Calculated properties

formula  space group  functional  mean distance between the zirconium site and the 15 closest atoms [Å]
Zr2WCo3AlGe2  Pm  PBEsol  2.946